We ran GGA-PBEsol on Ge2PtSr2Zn (space group P-6m2, No. 187) and found that its cell volume per atom is 23.8 Å3/atom.
When Ta3CAs (space group Cmcm) is calculated with r²SCAN, the formation energy from the elements is -0.56 eV per atom.
We ran r²SCAN on HNi5Pa (space group F-43m, No. 216) and found that its crystallographic density D_x is 10.70 g/cm^3, its cohesive energy per atom is 4.81 eV per atom and its density of states at the Fermi level is 0.202 per eV per atom.
When S2SnTl2 (space group Fddd, No. 70) is calculated with r²SCAN, the formation energy from the elements is -0.44 eV per atom.
We ran HSE on KMgSb (space group P4/nmm, No. 129) and found that its net magnetic moment μ is 0.00 μB per atom.
We ran r²SCAN on Ca2GaMgN3 (space group Cm, No. 8) and found that its high-frequency relative permittivity is 5.66, its lowest optical phonon frequency ω_opt(Γ) is 161 cm⁻¹, its maximum zone-center phonon frequency with LO-TO splitting is 727 cm⁻¹ and its average polar-mode frequency ⟨ω⟩ is 287 cm⁻¹.
When MgPt2Ga (space group Fm-3m) is calculated with r2SCAN, from the optical spectrum, the plasma frequency ω_p of the free electrons is 7.91 eV.
When Al2Se4Te (space group I4/m, No. 87) is calculated with r2SCAN+rVV10, the lowest optical phonon frequency ω_opt(Γ) is 94 cm⁻¹ and the maximum zone-center phonon frequency with LO-TO splitting is 418 cm⁻¹.
When C8N6Zn (space group Pmna, No. 53) is calculated with r2SCAN+rVV10, the cell volume per atom is 13.6 Å3/atom.
We ran r²SCAN on Ru2Si2Sr (space group I4/mmm, No. 139) and found that its crystallographic density D_x is 6.26 g/cm^3, its cohesive energy per atom is 5.48 eV per atom and its density of states at the Fermi level is 0.359 per eV per atom.
We ran Boltzmann equation in PET-MAD (on a structure that the potential relaxed and DFT didn't) on HfSeTe (space group P3m1, No. 156) (temperature: 300) and found that its mean free path above which phonons carry half of the heat at 300 K (Boltzmann transport, machine-learned potential) is 43.7 nm.
When Ba3Br2Ge (space group Immm, No. 71) is calculated with HSE, the theoretical band-gap energy is 0.19 eV.
We ran r²SCAN on CaGe3Pd (space group I4mm, No. 107) and found that its highest Γ-point phonon frequency without LO–TO splitting is 230 cm⁻¹, its lowest optical phonon frequency is 89 cm⁻¹ and its in-phase vibration frequency of Ca and its periodic replicas is 124 cm⁻¹.
When Cu2ScSi2 (space group I4/mmm, No. 139) is calculated with r²SCAN, the formation energy from the elements is -0.53 eV per atom.
We ran r2SCAN+rVV10 on InGa2AsP2 (space group Imm2) and found that its m*_DOS,e is 0.10 m₀, its minimum directional electron effective mass is 0.09 m₀, its effective electron mass m_n* in the direction of largest mass is 0.12 m₀, its vertical energy gap from the conduction band edge to the next band up is 0.44 eV, its density of states effective mass of holes m_dh is 0.56 m₀ and its lowest hole effective mass in any crystal direction is 0.13 m₀.
We ran r2SCAN+rVV10 on N2SrZr (space group P6_3/mmc, No. 194) and found that its net magnetic moment μ is 0.00 μB per atom.